{"formula": "zircon (ZrSiO₄)", "case": "migration of the Ge interstitial, path: the lowest for long-range travel along one line, charge +4", "xc": "DFT (r2SCAN)", "remark": "depends on the cell's size; a rival form or path lies close; not checked against measurements", "ΔVm (> 0 if the migration barrier rises under compression) [Å3]": -2.9, "rate of change of the diffusion barrier with equibiaxial tensile strain in the (001) plane [meV/%]": 2, "minimum strain derivative of the migration barrier over orientations, uniaxial stress along [100] (tensile strain positive) [meV/%]": -76, "largest (most positive) strain coefficient of the migration energy among orientations, under uniaxial tension along [100] [meV/%]": 78}
{"formula": "near-interfacial H_i defect in the a-HfO₂/single-layer WSe₂ heterostructure", "case": "0.4 Å inside 1L WSe₂ from interface #2, 1 O neighbours at charge +1, 1 Hf neighbours at charge -1", "xc": "HISS", "remark": "one site in one model; its depth differs with its charge; the same calculation in HSE06 missed its lab check", "effective electron correlation energy, U_eff, of the defect in charge state 0 [eV]": -2.84}
{"formula": "TiI₄* dissociation to TiI₃* and I* on CH₃-precovered (8.8 nm⁻²), Si-terminated C54-TiSi₂(111)", "case": "cell cross-section 1.36 nm^2", "xc": "harmonic transition-state theory on RPBE//rev-vdW-DF2", "remark": "the surface itself rearranges; the layer rearranges into a higher form than its reference, and a lower one may exist; may include a further rebuilding of the surface; may be too fast, as any rise to the separated fragments isn't counted", "log10 γ (reaction probability per gas-phase collision with the surface, no blocking by the layer, 300 °C)": -26.3}
{"formula": "hexagonal La2O3", "sg": "P-3m1", "case": "Ge on La's site next to N on O's site, charge +1, spin 1/2, on the O site with 4 La at a mean 2.39 Å, about C1 symmetry, nucleus: Ge with 3 O at 1.78 to 1.82 Å and 1 N at 1.83 Å, part of the defect, 1.83 Å from the atom with the most spin", "xc": "hybrid DFT (HSE06)", "remark": "this charge is never the stable one; the isotropic part lacks core polarization", "a_iso(⁷³Ge) [MHz]": 23.3, "⁷³Ge anisotropic hf coupling A_aniso (A∥ = A_iso + 2A_aniso) [MHz]": -0.61}
{"formula": "a-Ga-Zn-O (cation ratio Ga:Zn = 1:5)", "case": "O atom (bonded to 1 Ga and 3 Zn; to 1 Ga and 2 Zn without the defect; 2.94 Å from the defect) at an O vacancy holding two H (charge 0; as two H on metals; the missing O was bonded to 1 Ga and 3 Zn; nearest metals Ga at 1.8 Å, Zn at 2.0 Å, Zn at 2.7 Å, Zn at 2.8 Å and Zn at 3.1 Å)", "xc": "DFT (r2SCAN)", "remark": "not checked against measurements; a learned potential made the glass; with the core hole its sign may differ", "O 1s BE shift (initial state only) vs. mean O BE of the defect-free film [eV]": 0.06, "ΔEB(O 1s, initial state) with respect to the same site in the defect-free cell [eV]": 0.29}
{"formula": "reaction Ni(tmeda)Cl2* + Al(CH3)2* → Ni(tmeda)Cl* + Al(CH3)2Cl* on Ni(111)", "case": "tmeda: tetramethylethylenediamine", "xc": "RPBE//rev-vdW-DF2", "remark": "this method puts whole depositions too far uphill; a bond is so stretched that an adsorbate may be little more than its pieces; a pose with a barely broken bond is lower", "reaction energy E_rxn, non-interacting separate adsorbates [eV]": -0.72}
{"formula": "C", "sg": "Fd3̄m", "case": "Se_C, charge -1, spin 1/2, about Cs symmetry, nucleus: C with 4 C at 1.52 to 1.56 Å, 2.54 Å from the atom with the most spin", "xc": "r2SCAN on HSE06 geometries", "remark": "this charge is never the stable one; probably depends on the cell's size; in a test radical the isotropic part was over 25% off the all-electron value", "isotropic HFCC for ¹³C [MHz]": 38.6, "dipolar ¹³C hyperfine coupling constant T (A∥ = a_iso + 2T) [MHz]": 0.57}
{"formula": "Si-N cleavage reaction in the SiN_x wet etch by aqueous H₃PO₄ (model cluster SiF₃-N(SiH₃)₂)", "case": "with 1 more explicit water and 1 M etchant, adduct-forming associative path", "xc": "LC-ωPBE-D3(BJ)/SMD//B3LYP-D4", "remark": "this method missed its lab check; the change with temperature is unreliable; ωB97M-V's Si-N barriers are far below those from measured etch rates", "base-10 logarithm of the per-bond Eyring rate in s⁻¹ at 80 °C and an etchant concentration of 1 mol L⁻¹": 5.8, "base-10 logarithm of the per-bond Eyring rate in s⁻¹ at 160 °C and an etchant concentration of 1 mol L⁻¹": 5.1}